Computed values

CaN (C2/m) by r²SCAN (remark: without LO-TO splitting) => highest phonon wavenumber at q = 0 (without LO–TO splitting) 1498 cm-1